We ran DFT-LDA on InAlGaAs2P [Cm] (remark: doubtful: it includes the strain energy of another functional's geometry) and found that its formation energy referenced to the P3m1 phases of InAl₂As₂P and InGa₂As₂P is 1.865 meV per atom.